neodymium hexaboride (NdB₆) [#221] was studied in r2SCAN, where its cell length a equals 4.127 Å. As measured, it has a = 4.126 Å (CaB6 type, single crystal, X-ray diffraction).